Task: estimate the HSE result for a neutral P interstitial in In2AlP3 (C222) (24-atom cell, from the pure elements) (remark: doubtful: it includes the strain energy of another functional's geometry).
Answer: ΔE_f 3.57 eV